Calculated properties

At the harmonic transition-state theory on RPBE//rev-vdW-DF2 level, CH$_3$C(O)CHC(CH$_2$)O* + O* -> CH$_2$C(O)CHC(CH$_2$)O* + OH* on Mo (111) shows a base-10 logarithm of the per-site forward rate constant in s⁻¹ at 200 °C and unit coverages of 6.8, a base-10 logarithm of the per-site forward rate constant in s⁻¹ at 300 °C and unit coverages of 7.7, a base-10 logarithm of the per-site forward rate constant in s⁻¹ at 400 °C and unit coverages of 8.4 and a log₁₀(k_−1/s⁻¹), reverse step, per site with θ = 1 for each reacting adsorbate, T = 300 °C of 7.7.

According to harmonic transition-state theory on rev-vdW-DF2, the reaction of adsorbed HCl with adsorbed O to give adsorbed OH and adsorbed Cl on the (100) surface of CoSi terminated by both Co and Si (remark: this method missed its lab check on barriers; no saddle, as the path falls straight to the products) has a base-10 logarithm of the per-site forward rate constant in s⁻¹ at 200 °C and unit coverages of 11.1, a base-10 logarithm of the per-site forward rate constant in s⁻¹ at 300 °C and unit coverages of 11.2, a base-10 logarithm of the per-site forward rate constant in s⁻¹ at 400 °C and unit coverages of 11.3 and a log₁₀(k_−1/s⁻¹), reverse step, per site with θ = 1 for each reacting adsorbate, T = 300 °C of 2.8.

According to harmonic transition-state theory on RPBE//rev-vdW-DF2, the reaction Mo((CH3)3CNH)N* → Mo((CH3)3CN)N* + H* on Mo/N-terminated β-Mo2N(001) has a log₁₀ of the forward rate constant k$_f$ (s⁻¹) at 200 °C of 3.0, a log₁₀ of the forward rate constant k$_f$ (s⁻¹) at 300 °C of 4.8 and a log₁₀ of the forward rate constant k$_f$ (s⁻¹) at 400 °C of 6.0.

At the harmonic transition-state theory on r2SCAN+rVV10//rev-vdW-DF2 level, the reaction Ti(CH3CH(CH3)O)3(NH)* + H* → Ti(CH3CH(CH3)O)2(NH)* + CH3CH(CH3)OH* on N/Ti-terminated TiN(100) (remark: the same calculation in rev-vdW-DF2 missed its lab check on barriers; the saddle is only one stage's, and another may be higher; DFT didn't follow the whole path) shows a base-10 logarithm of the per-site forward rate constant in s⁻¹ at 200 °C and unit coverages of -5.8, a base-10 logarithm of the per-site forward rate constant in s⁻¹ at 300 °C and unit coverages of -2.4, a base-10 logarithm of the per-site forward rate constant in s⁻¹ at 400 °C and unit coverages of -0.1 and a log₁₀(k_−1/s⁻¹), reverse step, per site with θ = 1 for each reacting adsorbate, T = 300 °C of 10.3.

According to harmonic transition-state theory on r2SCAN+rVV10//rev-vdW-DF2, the reaction CCN* → CN* + C* on Rh(111) (remark: the same calculation in rev-vdW-DF2 missed its lab check on barriers; the slab's lower magnetic state isn't used) has a log₁₀ of the forward rate constant k$_f$ (s⁻¹) at 200 °C of 1.7, a log₁₀ of the forward rate constant k$_f$ (s⁻¹) at 300 °C of 3.6, a log₁₀ of the forward rate constant k$_f$ (s⁻¹) at 400 °C of 4.9 and a log₁₀(k_−1/s⁻¹), reverse step, per site with θ = 1 for each reacting adsorbate, T = 300 °C of 0.2.

At the harmonic transition-state theory on r2SCAN+rVV10//rev-vdW-DF2 level, the reaction RuCp2* + O* → Ru(Cp)* + cyclo[CH(O)CHCHCHCH]* on Ru(10-11) (remark: the same calculation in rev-vdW-DF2 missed its lab check on barriers; the path may rise further; only an estimate, as no saddle converged) shows a base-10 logarithm of the per-site forward rate constant in s⁻¹ at 200 °C and unit coverages of 0.5, a base-10 logarithm of the per-site forward rate constant in s⁻¹ at 300 °C and unit coverages of 2.5, a base-10 logarithm of the per-site forward rate constant in s⁻¹ at 400 °C and unit coverages of 4.0 and a log₁₀(k_−1/s⁻¹), reverse step, per site with θ = 1 for each reacting adsorbate, T = 300 °C of -13.1.

According to harmonic transition-state theory on r2SCAN+rVV10//rev-vdW-DF2, the reaction OH* → H* + O* on N-terminated ε-TaN(10-11) (remark: the same calculation in rev-vdW-DF2 missed its lab check on barriers) has a log₁₀ of the forward rate constant k$_f$ (s⁻¹) at 200 °C of 6.2, a log₁₀ of the forward rate constant k$_f$ (s⁻¹) at 300 °C of 7.4, a log₁₀ of the forward rate constant k$_f$ (s⁻¹) at 400 °C of 8.2 and a log₁₀(k_−1/s⁻¹), reverse step, per site with θ = 1 for each reacting adsorbate, T = 300 °C of -3.2.

At the harmonic transition-state theory on RPBE//rev-vdW-DF2 level, the reaction SiF4* → SiF3* + F* on Si-terminated C54-TiSi2(111) (remark: DFT didn't follow the whole path) shows a log₁₀ of the forward rate constant k$_f$ (s⁻¹) at 200 °C of 0.4, a log₁₀ of the forward rate constant k$_f$ (s⁻¹) at 300 °C of 2.3, a log₁₀ of the forward rate constant k$_f$ (s⁻¹) at 400 °C of 3.7, a log₁₀(k_−1/s⁻¹), reverse step, per site with θ = 1 for each reacting adsorbate, T = 300 °C of 2.9 and a log10 of the reactive sticking coefficient at 300 °C of -13.5.

At the harmonic transition-state theory on rev-vdW-DF2 level, the dissociation of SiI$_2$N(C(CH$_3$)(NCH$_3$))(CH$_3$)* into Me-amd* and SiI$_2$* on Si-terminated CoSi$_2$(111) (Me-amd: N,N'-dimethylacetamidinate) (remark: this method missed its lab check on barriers) shows a log₁₀ of the forward rate constant k$_f$ (s⁻¹) at 200 °C of 5.6, a log₁₀ of the forward rate constant k$_f$ (s⁻¹) at 300 °C of 6.8, a log₁₀ of the forward rate constant k$_f$ (s⁻¹) at 400 °C of 7.6 and a log₁₀(k_−1/s⁻¹), reverse step, per site with θ = 1 for each reacting adsorbate, T = 300 °C of 8.0.

According to harmonic transition-state theory on rev-vdW-DF2, the reaction Ni(iPr-amd)2* → Ni(CH3CH(CH3)NC(CH3)NC(CH3)CH3)(iPr-amd)* + H* on Al/Ni-terminated NiAl(110) precovered with 0.6 iPr-amd per nm² (1.64 nm² cell, iPr-amd: N,N'-diisopropylacetamidinate) (remark: this method missed its lab check on clean surfaces' barriers; may be too fast, as any rise to the separated fragments isn't counted) has a log₁₀ of the forward rate constant k$_f$ (s⁻¹) at 200 °C of 2.1, a log₁₀ of the forward rate constant k$_f$ (s⁻¹) at 300 °C of 3.9, a log₁₀ of the forward rate constant k$_f$ (s⁻¹) at 400 °C of 5.2 and a log10 of the reactive sticking coefficient at 300 °C, neglecting site blocking by the layer of -5.7.

According to harmonic transition-state theory on r2SCAN+rVV10//rev-vdW-DF2, dissociation of adsorbed SiHN(CH$_3$)$_2$ into adsorbed SiN(CH$_3$)$_2$ and an adsorbed H atom on Si-terminated PtSi(011) (axes b < a < c) (remark: the same calculation in rev-vdW-DF2 missed its lab check on barriers) has a log₁₀ of the forward rate constant k$_f$ (s⁻¹) at 200 °C of 6.8, a log₁₀ of the forward rate constant k$_f$ (s⁻¹) at 300 °C of 7.9, a log₁₀ of the forward rate constant k$_f$ (s⁻¹) at 400 °C of 8.7 and a log₁₀(k_−1/s⁻¹), reverse step, per site with θ = 1 for each reacting adsorbate, T = 300 °C of 6.2.

According to harmonic transition-state theory on r2SCAN+rVV10//rev-vdW-DF2, the reaction cod* + O* → cyclo[CCH2CH2CHCHCH2CH2CH]* + OH* on Ir(111) (cod: 1,5-cyclooctadiene) (remark: the same calculation in rev-vdW-DF2 missed its lab check on barriers) has a base-10 logarithm of the per-site forward rate constant in s⁻¹ at 200 °C and unit coverages of 3.4, a base-10 logarithm of the per-site forward rate constant in s⁻¹ at 300 °C and unit coverages of 5.1, a base-10 logarithm of the per-site forward rate constant in s⁻¹ at 400 °C and unit coverages of 6.3 and a log₁₀(k_−1/s⁻¹), reverse step, per site with θ = 1 for each reacting adsorbate, T = 300 °C of 3.4.

At the harmonic transition-state theory on rev-vdW-DF2 level, the elementary step CH$_2$NH$_2$* + * → CHNH$_2$* + H* on NiSi$_2$(111) with Si termination (remark: this method missed its lab check on barriers) shows a log₁₀ of the forward rate constant k$_f$ (s⁻¹) at 200 °C of 0.6, a log₁₀ of the forward rate constant k$_f$ (s⁻¹) at 300 °C of 2.7, a log₁₀ of the forward rate constant k$_f$ (s⁻¹) at 400 °C of 4.3 and a log₁₀(k_−1/s⁻¹), reverse step, per site with θ = 1 for each reacting adsorbate, T = 300 °C of 7.4.

According to harmonic transition-state theory on r2SCAN+rVV10//rev-vdW-DF2, the reaction Ni(dmap)2* → Ni(CH3N(CH3)CH2C(CH3)O)(dmap)* + H* on Ni-terminated δ-Ni2Si(100) (axes b < a < c) (dmap: 1-dimethylamino-2-propoxide) (remark: the same calculation in rev-vdW-DF2 missed its lab check on barriers; the barrier may be too low, as DFT didn't follow the whole path) has a log₁₀ of the forward rate constant k$_f$ (s⁻¹) at 200 °C of 2.8, a log₁₀ of the forward rate constant k$_f$ (s⁻¹) at 300 °C of 4.6, a log₁₀ of the forward rate constant k$_f$ (s⁻¹) at 400 °C of 5.9, a log₁₀(k_−1/s⁻¹), reverse step, per site with θ = 1 for each reacting adsorbate, T = 300 °C of -2.2 and a log10 of the reactive sticking coefficient at 300 °C of 0.0.

According to harmonic transition-state theory on rev-vdW-DF2, C$_2$H$_5$* dissociation into CH$_3$* and CH$_2$* on the Al/Sc-terminated Al$_3$Sc(111) surface (remark: this method missed its lab check on barriers) has a log₁₀ of the forward rate constant k$_f$ (s⁻¹) at 200 °C of -5.0, a log₁₀ of the forward rate constant k$_f$ (s⁻¹) at 300 °C of -1.8, a log₁₀ of the forward rate constant k$_f$ (s⁻¹) at 400 °C of 0.5 and a log₁₀(k_−1/s⁻¹), reverse step, per site with θ = 1 for each reacting adsorbate, T = 300 °C of -4.9.

According to harmonic transition-state theory on r2SCAN+rVV10//rev-vdW-DF2, the reaction SiHCl2* → SiCl2* + H* on Si-terminated hexagonal MoSi2(10-11) (remark: the same calculation in rev-vdW-DF2 missed its lab check on barriers; the saddle is mainly another motion than the bond's breaking) has a log₁₀ of the forward rate constant k$_f$ (s⁻¹) at 200 °C of 12.2, a log₁₀ of the forward rate constant k$_f$ (s⁻¹) at 300 °C of 12.2, a log₁₀ of the forward rate constant k$_f$ (s⁻¹) at 400 °C of 12.2 and a log₁₀(k_−1/s⁻¹), reverse step, per site with θ = 1 for each reacting adsorbate, T = 300 °C of 4.8.

According to harmonic transition-state theory on optB88-vdW//rev-vdW-DF2, the reaction NH3* + Cl* → NH2* + HCl* on W(110) (remark: the same calculation in rev-vdW-DF2 missed its lab check on barriers; only an estimate, as no saddle converged) has a base-10 logarithm of the per-site forward rate constant in s⁻¹ at 200 °C and unit coverages of -4.7, a base-10 logarithm of the per-site forward rate constant in s⁻¹ at 300 °C and unit coverages of -1.7, a base-10 logarithm of the per-site forward rate constant in s⁻¹ at 400 °C and unit coverages of 0.3 and a log₁₀(k_−1/s⁻¹), reverse step, per site with θ = 1 for each reacting adsorbate, T = 300 °C of 9.6.

At the harmonic transition-state theory on optB88-vdW//rev-vdW-DF2 level, dissociation of adsorbed CHNH$_2$ into adsorbed CHNH and an adsorbed H atom on Si-terminated IrSi(011) (axes b < a < c) (remark: the same calculation in rev-vdW-DF2 missed its lab check on barriers) shows a log₁₀ of the forward rate constant k$_f$ (s⁻¹) at 200 °C of 4.8, a log₁₀ of the forward rate constant k$_f$ (s⁻¹) at 300 °C of 6.3, a log₁₀ of the forward rate constant k$_f$ (s⁻¹) at 400 °C of 7.3 and a log₁₀(k_−1/s⁻¹), reverse step, per site with θ = 1 for each reacting adsorbate, T = 300 °C of 1.7.

At the harmonic transition-state theory on rev-vdW-DF2 level, CH$_3$C(C)CH* dissociation into CH$_3$CC* and CH* on the Al/Co-terminated CoAl(110) surface (remark: this method missed its lab check on barriers) shows a log₁₀ of the forward rate constant k$_f$ (s⁻¹) at 200 °C of 6.2, a log₁₀ of the forward rate constant k$_f$ (s⁻¹) at 300 °C of 7.4, a log₁₀ of the forward rate constant k$_f$ (s⁻¹) at 400 °C of 8.3 and a log₁₀(k_−1/s⁻¹), reverse step, per site with θ = 1 for each reacting adsorbate, T = 300 °C of 2.4.

At the harmonic transition-state theory on rev-vdW-DF2 level, splitting of chemisorbed PCH$_3$ into adsorbed CH$_3$ and a phosphorus adatom on Al-terminated θ-CuAl$_2$(001) (remark: this method missed its lab check on barriers) shows a log₁₀ of the forward rate constant k$_f$ (s⁻¹) at 200 °C of 1.4, a log₁₀ of the forward rate constant k$_f$ (s⁻¹) at 300 °C of 3.4, a log₁₀ of the forward rate constant k$_f$ (s⁻¹) at 400 °C of 4.9 and a log₁₀(k_−1/s⁻¹), reverse step, per site with θ = 1 for each reacting adsorbate, T = 300 °C of -1.3.

At the harmonic transition-state theory on RPBE//rev-vdW-DF2 level, cyclo[CH(SiCl$_3$)CHCHCHCH]* → Cp(ads) + SiCl$_3$* on the Si-terminated (10$\bar{1}$2) surface of NbSi$_2$ shows a log₁₀ of the forward rate constant k$_f$ (s⁻¹) at 200 °C of -6.2, a log₁₀ of the forward rate constant k$_f$ (s⁻¹) at 300 °C of -2.8, a log₁₀ of the forward rate constant k$_f$ (s⁻¹) at 400 °C of -0.5, a log₁₀(k_−1/s⁻¹), reverse step, per site with θ = 1 for each reacting adsorbate, T = 300 °C of -4.6 and a log10 of the reactive sticking coefficient at 300 °C of -22.3.

According to harmonic transition-state theory on optB88-vdW//rev-vdW-DF2, the reaction Me-amd* → CH3CNCH3* + CH3N* on Si-terminated MnP-type RhSi(011) (axes b < a < c) (Me-amd: N,N'-dimethylacetamidinate) (remark: the same calculation in rev-vdW-DF2 missed its lab check on barriers) has a log₁₀ of the forward rate constant k$_f$ (s⁻¹) at 200 °C of 1.6, a log₁₀ of the forward rate constant k$_f$ (s⁻¹) at 300 °C of 3.6, a log₁₀ of the forward rate constant k$_f$ (s⁻¹) at 400 °C of 5.0 and a log₁₀(k_−1/s⁻¹), reverse step, per site with θ = 1 for each reacting adsorbate, T = 300 °C of 10.7.

At the harmonic transition-state theory on RPBE//rev-vdW-DF2 level, RuSi(110) (CsCl type, Ru/Si-terminated): cyclo[CH(SiH$_3$)CHCHCHCH]* → cyclo[CH(SiH$_2$)CHCHCHCH]* + H* (remark: it probably has a faster way to split) shows a log₁₀ of the forward rate constant k$_f$ (s⁻¹) at 200 °C of 10.5, a log₁₀ of the forward rate constant k$_f$ (s⁻¹) at 300 °C of 11.0, a log₁₀ of the forward rate constant k$_f$ (s⁻¹) at 400 °C of 11.4, a log₁₀(k_−1/s⁻¹), reverse step, per site with θ = 1 for each reacting adsorbate, T = 300 °C of 10.4 and a log10 of the reactive sticking coefficient at 300 °C of -2.1.

At the harmonic transition-state theory on rev-vdW-DF2 level, cyclo[CH(SiCl$_2$)CHCHCHCH]* → Cp(ads) + SiCl$_2$* on the Si-terminated (10$\bar{1}$2) surface of TaSi$_2$ (remark: this method missed its lab check on barriers; no saddle was found on the path) shows a log₁₀ of the forward rate constant k$_f$ (s⁻¹) at 200 °C of 4.8, a log₁₀ of the forward rate constant k$_f$ (s⁻¹) at 300 °C of 6.6, a log₁₀ of the forward rate constant k$_f$ (s⁻¹) at 400 °C of 7.9 and a log₁₀(k_−1/s⁻¹), reverse step, per site with θ = 1 for each reacting adsorbate, T = 300 °C of 8.8.

According to harmonic transition-state theory on RPBE//rev-vdW-DF2, CCHCCHCO* dissociation into CHCCHC* and CO* on Co(0001) has a log₁₀ of the forward rate constant k$_f$ (s⁻¹) at 200 °C of 10.0, a log₁₀ of the forward rate constant k$_f$ (s⁻¹) at 300 °C of 10.6, a log₁₀ of the forward rate constant k$_f$ (s⁻¹) at 400 °C of 11.1 and a log₁₀(k_−1/s⁻¹), reverse step, per site with θ = 1 for each reacting adsorbate, T = 300 °C of 2.2.

At the harmonic transition-state theory on rev-vdW-DF2 level, the fragmentation of adsorbed Al(C$_2$H$_5$)$_2$(CH$_3$) into Al(C$_2$H$_5$)$_2$ and CH$_3$ adspecies on Al-terminated Al$_3$Ta(110) (remark: this method missed its lab check on barriers; no saddle, as the path falls straight to the products) shows a log₁₀ of the forward rate constant k$_f$ (s⁻¹) at 200 °C of 12.7, a log₁₀ of the forward rate constant k$_f$ (s⁻¹) at 300 °C of 12.8, a log₁₀ of the forward rate constant k$_f$ (s⁻¹) at 400 °C of 12.9, a log₁₀(k_−1/s⁻¹), reverse step, per site with θ = 1 for each reacting adsorbate, T = 300 °C of 12.1 and a log10 of the reactive sticking coefficient at 300 °C of 0.0.

At the harmonic transition-state theory on optB88-vdW//rev-vdW-DF2 level, CH$_2$NC(CH$_3$)NC* + O* -> CHNC(CH$_3$)NC* + OH* on Ni (111) (remark: the same calculation in rev-vdW-DF2 missed its lab check on barriers) shows a base-10 logarithm of the per-site forward rate constant in s⁻¹ at 200 °C and unit coverages of 0.8, a base-10 logarithm of the per-site forward rate constant in s⁻¹ at 300 °C and unit coverages of 3.0, a base-10 logarithm of the per-site forward rate constant in s⁻¹ at 400 °C and unit coverages of 4.5 and a log₁₀(k_−1/s⁻¹), reverse step, per site with θ = 1 for each reacting adsorbate, T = 300 °C of 3.7.

According to harmonic transition-state theory on rev-vdW-DF2, the elementary step *AlI + *H → *Al + *HI on the Al-terminated (110) surface of Al$_3$Ti (remark: this method missed its lab check on barriers; only an estimate, as no saddle converged) has a base-10 logarithm of the per-site forward rate constant in s⁻¹ at 200 °C and unit coverages of -7.0, a base-10 logarithm of the per-site forward rate constant in s⁻¹ at 300 °C and unit coverages of -3.4, a base-10 logarithm of the per-site forward rate constant in s⁻¹ at 400 °C and unit coverages of -0.9 and a log₁₀(k_−1/s⁻¹), reverse step, per site with θ = 1 for each reacting adsorbate, T = 300 °C of 9.2.

According to harmonic transition-state theory on rev-vdW-DF2, the decomposition of surface-bound HCHO to surface-bound HCO and hydrogen adatom on Pt(111) (remark: this method missed its lab check on barriers) has a log₁₀ of the forward rate constant k$_f$ (s⁻¹) at 200 °C of 12.1, a log₁₀ of the forward rate constant k$_f$ (s⁻¹) at 300 °C of 12.2, a log₁₀ of the forward rate constant k$_f$ (s⁻¹) at 400 °C of 12.3, a log₁₀(k_−1/s⁻¹), reverse step, per site with θ = 1 for each reacting adsorbate, T = 300 °C of 3.0 and a log10 of the reactive sticking coefficient at 300 °C of -0.1.